{"formula": "bare Ru(0001)", "case": "C atom (bonded to H and 2 C; one of 3 alike) of intact adsorbed benzene, coverage 0.99 per nm²", "xc": "r2SCAN ΔSCF on r2SCAN+rVV10 geometries", "remark": "its lab check passed, but had no case like this", "C 1s core-level binding energy relative to EF (calibrated against one experimental peak) [eV]": 284.52}
{"formula": "a-HfO2 with OH coverage of 6.7 nm⁻²", "case": "C atom (bonded to 2 O and C) of intact adsorbed tBuCOOH, surface concentration Γ = 0.84 nm⁻²", "xc": "r2SCAN ΔSCF on r2SCAN+rVV10 geometries", "remark": "its lab check passed, but had no case like this; one small patch, and a learned potential made the glass; at best metastable, as a reacted form is lower; less sure, as electrons probably drifted into a level that the hole pulls down", "binding energy Eb of the carbon 1s level with respect to the vacuum level of the surface without adsorbates (calibrated to one measured line) [eV]": 293.50}
{"formula": "Mo(110) (clean surface)", "case": "C atom (in C10H14CuO4; bonded to 3 H and C, and to Mo of the surface) of the adsorbed product of the step Cu(acac)2 → Cu(acac)* + acac*, surface concentration Γ = 0.89 nm⁻²", "xc": "RPBE ΔSCF on r2SCAN+rVV10 geometries", "remark": "its lab check passed, but had no case like this; the product may have lower forms", "C 1s core-level binding energy relative to EF (calibrated against one experimental peak) [eV]": 285.03}
{"formula": "Co(0001) (clean surface)", "case": "C atom (in C2H5S; bonded to 3 H and C) of the adsorbed product of the step EtSH → SEt* + H* (EtSH dissociates at a bond to H), surface concentration Γ = 1.19 nm⁻²", "xc": "r2SCAN ΔSCF on r2SCAN+rVV10 geometries", "remark": "its lab check passed, but had no case like this; the product may have lower forms; the hole is probably overscreened in this small cell", "C 1s core-level binding energy relative to EF (calibrated against one experimental peak) [eV]": 284.93}
{"formula": "pristine (0001) facet of α-phase Al2O3", "case": "C atom (bonded to H and 2 C) of intact adsorbed thiophene, surface concentration Γ = 0.73 nm⁻²", "xc": "r2SCAN ΔSCF on r2SCAN+rVV10 geometries", "remark": "its lab check passed, but had no case like this", "binding energy Eb of the carbon 1s level with respect to the vacuum level of the surface without adsorbates (calibrated to one measured line) [eV]": 290.56}
{"formula": "bare Si(100), with buckled dimers (p(2×2))", "case": "C atom (bonded to 3 H and C; one of 2 alike) of intact adsorbed HNEt2, coverage 0.85 per nm²", "xc": "HSE06 ΔSCF on r2SCAN+rVV10 geometries", "binding energy Eb of the carbon 1s level with respect to the vacuum level of the surface without adsorbates (calibrated to one measured line) [eV]": 290.65}
{"formula": "gaseous 1-ethylcyclopentadiene (EtCpH)", "case": "C atom (bonded to H and 2 C; C-C 1.35 to 1.50 Å), isolated gas-phase molecule", "xc": "RPBE ΔSCF on r2SCAN+rVV10 geometries", "EB(C 1s) (E_vac = 0, calibrated to one experimental line) [eV]": 289.62, "C 1s XPS peak shift in binding energy, referenced to C with 4 bonded H neighbours in CH4 vapour [eV]": -1.23}
{"formula": "gaseous (tert-butylimido)tris(diethylamido)niobium (Nb(NtBu)(NEt2)3)", "case": "C atom (bonded to 3 H and C; the lower in binding energy of 2 such; one of 3 alike), isolated gas-phase molecule", "xc": "PBEsol ΔSCF on r2SCAN+rVV10 geometries", "remark": "its lab check passed, but lacked some of these elements", "EB(C 1s) (E_vac = 0, calibrated to one experimental line) [eV]": 289.79, "C 1s XPS peak shift in binding energy, referenced to C with 4 bonded H neighbours in CH4 vapour [eV]": -1.05}
{"formula": "amorphous Si3N4 with areal densities of 4.3 × 10¹⁴ NH2/cm² and 4.3 × 10¹⁴ NH/cm²", "case": "C atom (bonded to H, N and C; one of 2 alike) of intact adsorbed pyridine, surface concentration Γ = 0.86 nm⁻²", "xc": "r2SCAN ΔSCF on r2SCAN+rVV10 geometries", "remark": "its lab check passed, but had no case like this; one small patch, and a learned potential made the glass; the surface is metastable, as it has a lower form; less sure, as electrons probably drifted into a level that the hole pulls down", "binding energy Eb of the carbon 1s level with respect to the vacuum level of the surface without adsorbates (calibrated to one measured line) [eV]": 290.19}
{"formula": "bare W(110)", "case": "C atom (in C2H6N; bonded to 3 H and N; one of 2 alike) of reacted Ta(NMe2)5 (split into C8H24N4Ta (on W) and C2H6N (on W)), coverage 0.88 per nm²", "xc": "PBEsol ΔSCF on r2SCAN+rVV10 geometries", "remark": "its lab check passed, but had no case like this; other products may be lower", "C 1s core-level binding energy relative to EF (calibrated against one experimental peak) [eV]": 285.59}
{"formula": "Rh(111) (clean surface)", "case": "C atom (bonded to 3 C and Ru; C-C 1.43 to 1.49 Å, C-Ru 2.21 Å) of intact adsorbed Ru(EtCp)2, surface concentration Γ = 1.01 nm⁻²", "xc": "RPBE ΔSCF on r2SCAN+rVV10 geometries", "remark": "its lab check passed, but had no case like this; partly dissociated, with a bond stretched by over 18%", "C 1s core-level binding energy relative to EF (calibrated against one experimental peak) [eV]": 284.66}
{"formula": "a-SiO2 with OH coverage of 4.1 nm⁻²", "case": "C atom (in a molecule with no bond to the surface; bonded to 2 H, C and Ru) of intact adsorbed RuCpEt(CO)2, surface concentration Γ = 0.69 nm⁻²", "xc": "PBEsol ΔSCF on r2SCAN+rVV10 geometries", "remark": "its lab check passed, but had no case like this; one small patch, and a learned potential made the glass; the surface is metastable, as it has a lower form", "binding energy Eb of the carbon 1s level with respect to the vacuum level of the surface without adsorbates (calibrated to one measured line) [eV]": 288.95}
{"formula": "bare NiSi(010), in the setting Pnma, whose b is the shortest axis", "case": "C atom (bonded to 3 H and C; 3.6 Å above the adsorbate-free surface's top heavy atom) of intact adsorbed AlEt3, coverage 0.89 per nm²", "xc": "r2SCAN ΔSCF on r2SCAN+rVV10 geometries", "remark": "its lab check passed, but had no case like this; the thin slab distorts; the surface is metastable, as it has a lower form; at best metastable, as a reacted form is lower", "C 1s core-level binding energy relative to EF (calibrated against one experimental peak) [eV]": 284.17}
{"formula": "clean RuAl(110) surface", "case": "C atom (in C10H9Co2O4; bonded to O and Co, and to 2 Ru and Al of the surface) of reacted dicobalt hexacarbonyl tert-butylacetylene (split into C10H9Co2O4 (on Al and Ru), 2 × CO (on Ru) and H (on Ru)), surface concentration Γ = 1.00 nm⁻²", "xc": "PBEsol ΔSCF on r2SCAN+rVV10 geometries", "remark": "its lab check passed, but had no case like this; other products may be lower", "C 1s core-level binding energy relative to EF (calibrated against one experimental peak) [eV]": 285.60}
{"formula": "gaseous tris(acetylacetonato)gallium (Ga(acac)3)", "case": "C atom (bonded to O and 2 C; one of 6 alike), isolated gas-phase molecule", "xc": "r2SCAN ΔSCF on r2SCAN+rVV10 geometries", "remark": "its lab check passed, but lacked some of these elements", "EB(C 1s) (E_vac = 0, calibrated to one experimental line) [eV]": 292.14, "C 1s XPS peak shift in binding energy, referenced to C with 4 bonded H neighbours in CH4 vapour [eV]": 1.30, "initial-state component of the C 1s binding energy shift with respect to C coordinated by 4 H atoms in gaseous CH4 [eV]": 2.78, "C 1s core-level shift minus its initial-state part, relative to C bonded to 4 H in gas-phase CH4 [eV]": -1.48}
{"formula": "bare TiN(100)", "case": "C atom (in C3H7Cl2Si; bonded to 2 H and 2 C) of reacted Si(nPr)Cl3 (split into C3H7Cl2Si (on Ti) and Cl (on Ti)), coverage 0.86 per nm²", "xc": "RPBE ΔSCF on r2SCAN+rVV10 geometries", "remark": "its lab check passed, but had no case like this; other products may be lower; the hole is probably overscreened in this small cell; a charge-transfer final state, so the main line may lie higher", "C 1s core-level binding energy relative to EF (calibrated against one experimental peak) [eV]": 285.73}
{"formula": "gaseous isobutene", "case": "C atom (bonded to 3 C), isolated gas-phase molecule", "xc": "HSE06 ΔSCF on r2SCAN+rVV10 geometries", "EB(C 1s) (E_vac = 0, calibrated to one experimental line) [eV]": 290.78, "C 1s XPS peak shift in binding energy, referenced to C with 4 bonded H neighbours in CH4 vapour [eV]": -0.06}
{"formula": "Cu(111) (clean surface)", "case": "C atom (in C5O5W; bonded to O and W, and to Cu of the surface; one of 2 alike) of reacted W(CO)6 (split into C5O5W (on Cu) and CO (on Cu)), surface concentration Γ = 1.14 nm⁻²", "xc": "RPBE ΔSCF on r2SCAN+rVV10 geometries", "remark": "its lab check passed, but had no case like this; other products may be lower", "C 1s core-level binding energy relative to EF (calibrated against one experimental peak) [eV]": 285.83}
{"formula": "(111) facet of In2O3 in the bixbyite structure, hydroxylated to 3.4 bridging OH per nm²", "case": "C atom (in C2H5S; bonded to 2 H, C and S) of the adsorbed product of the step OH* + EtSH → SEt* + H2O, surface concentration Γ = 0.56 nm⁻²", "xc": "r2SCAN ΔSCF on r2SCAN+rVV10 geometries", "remark": "its lab check passed, but had no case like this; the product may have lower forms", "binding energy Eb of the carbon 1s level with respect to the vacuum level of the surface without adsorbates (calibrated to one measured line) [eV]": 289.63}
{"formula": "clean TiC(100) surface", "xc": "PBEsol ΔSCF on r2SCAN+rVV10 geometries", "remark": "its lab check passed, but had no case like this", "C 1s core-level binding energy of interior atoms in the bulk, relative to EF and calibrated against one experimental line [eV]": 282.08}
{"formula": "gaseous acetylacetone (enol) (Hacac)", "case": "C atom (bonded to 3 H and C; C-C 1.50 Å), isolated gas-phase molecule", "xc": "HSE06 ΔSCF on r2SCAN+rVV10 geometries", "EB(C 1s) (E_vac = 0, calibrated to one experimental line) [eV]": 290.94, "C 1s XPS peak shift in binding energy, referenced to C with 4 bonded H neighbours in CH4 vapour [eV]": 0.10}
{"formula": "bare, distorted (100) surface of cubic TaN", "case": "C atom (bonded to 3 H and Si, and to Ta of the surface) of intact adsorbed SiMe2(NMe2)2, surface concentration Γ = 0.65 nm⁻²", "xc": "r2SCAN ΔSCF on r2SCAN+rVV10 geometries", "remark": "its lab check passed, but had no case like this; the thin slab distorts; the surface is metastable, as it has a lower form; partly dissociated, with a bond stretched by over 18%; the slab is probably too thin, so it may be 0.4 eV off", "C 1s core-level binding energy relative to EF (calibrated against one experimental peak) [eV]": 285.37}
{"formula": "Ir(111) (clean surface)", "case": "C atom (bonded to H and 2 C, and to Ir of the surface; one of 2 alike) of intact adsorbed pyrrole, surface concentration Γ = 0.98 nm⁻²", "xc": "PBEsol ΔSCF on r2SCAN+rVV10 geometries", "remark": "its lab check passed, but had no case like this", "C 1s core-level binding energy relative to EF (calibrated against one experimental peak) [eV]": 284.66}
{"formula": "gaseous 2,2,6,6-tetramethyl-3,5-heptanedione (enol) (Hthd)", "case": "C atom (bonded to 4 C; C-C 1.51 to 1.54 Å), isolated gas-phase molecule", "xc": "PBEsol ΔSCF on r2SCAN+rVV10 geometries", "EB(C 1s) (E_vac = 0, calibrated to one experimental line) [eV]": 291.10, "C 1s XPS peak shift in binding energy, referenced to C with 4 bonded H neighbours in CH4 vapour [eV]": 0.26}
{"formula": "clean C54-TiSi2(001)", "case": "C atom (in C4F3; bonded to F and C, and to Si and Ti of the surface) of reacted hexafluorobutadiene (split into C4F3 (on Si and Ti) and 3 × F (on Ti)), surface concentration Γ = 0.64 nm⁻²", "xc": "RPBE ΔSCF on r2SCAN+rVV10 geometries", "remark": "its lab check passed, but had no case like this; the thin slab distorts; the surface is metastable, as it has a lower form; other products may be lower", "C 1s core-level binding energy relative to EF (calibrated against one experimental peak) [eV]": 285.20}
{"formula": "gaseous bis(ethylcyclopentadienyl)magnesium (Mg(EtCp)2)", "case": "C atom (bonded to H, 2 C and Mg; C-C 1.42 Å, C-Mg 2.32 Å; one of 4 alike), isolated gas-phase molecule", "xc": "HSE06 ΔSCF on r2SCAN+rVV10 geometries", "remark": "its lab check passed, but lacked some of these elements", "EB(C 1s) (E_vac = 0, calibrated to one experimental line) [eV]": 289.67, "C 1s XPS peak shift in binding energy, referenced to C with 4 bonded H neighbours in CH4 vapour [eV]": -1.17}
{"formula": "gaseous tris(ethylcyclopentadienyl)yttrium (Y(EtCp)3)", "case": "C atom (bonded to 3 H and C; one of 3 alike), isolated gas-phase molecule", "xc": "RPBE ΔSCF on r2SCAN+rVV10 geometries", "remark": "its lab check passed, but lacked some of these elements", "EB(C 1s) (E_vac = 0, calibrated to one experimental line) [eV]": 290.31, "C 1s XPS peak shift in binding energy, referenced to C with 4 bonded H neighbours in CH4 vapour [eV]": -0.53}
{"formula": "gaseous diisopropylamine (HNiPr2)", "case": "C atom (bonded to H, N and 2 C; one of 2 alike), isolated molecule", "xc": "RPBE ΔSCF on r2SCAN+rVV10 geometries", "EB(C 1s) (E_vac = 0, calibrated to one experimental line) [eV]": 291.09, "C 1s XPS peak shift in binding energy, referenced to C with 4 bonded H neighbours in CH4 vapour [eV]": 0.25}
{"formula": "bare amorphous InGaZnO4", "case": "C atom (bonded to H, 2 C and Mg; one of 2 alike) of intact adsorbed MgCp2, coverage 0.86 per nm²", "xc": "r2SCAN ΔSCF on r2SCAN+rVV10 geometries", "remark": "its lab check passed, but had no case like this; one small patch, and a learned potential made the glass; partly dissociated, with a bond stretched by over 18%; at best metastable, as a reacted form is lower", "binding energy Eb of the carbon 1s level with respect to the vacuum level of the surface without adsorbates (calibrated to one measured line) [eV]": 289.57}
{"formula": "gaseous (3-aminopropyl)triethoxysilane (APTES)", "case": "C atom (bonded to 2 H, N and C), isolated gas-phase molecule", "xc": "RPBE ΔSCF on r2SCAN+rVV10 geometries", "EB(C 1s) (E_vac = 0, calibrated to one experimental line) [eV]": 290.87, "C 1s XPS peak shift in binding energy, referenced to C with 4 bonded H neighbours in CH4 vapour [eV]": 0.03}
{"formula": "bare Si0.5Ge0.5(100) slab with surface dimers buckled in a p(2 × 2) pattern", "case": "C atom (in C4H10Al; bonded to 2 H, C and Al; one of 2 alike) of reacted AlEt3 (split into C4H10Al (on Ge) and C2H5 (on Si)), surface concentration Γ = 0.82 nm⁻²", "xc": "r2SCAN ΔSCF on r2SCAN+rVV10 geometries", "remark": "its lab check passed, but had no case like this; one random arrangement of the alloy; other products may be lower", "binding energy Eb of the carbon 1s level with respect to the vacuum level of the surface without adsorbates (calibrated to one measured line) [eV]": 288.53}
{"formula": "gaseous tris(dimethylamido)(methyl)tin (SnMe(NMe2)3)", "case": "C atom (bonded to 3 H and Sn), isolated gas-phase molecule", "xc": "RPBE ΔSCF on r2SCAN+rVV10 geometries", "EB(C 1s) (E_vac = 0, calibrated to one experimental line) [eV]": 289.87, "C 1s XPS peak shift in binding energy, referenced to C with 4 bonded H neighbours in CH4 vapour [eV]": -0.97}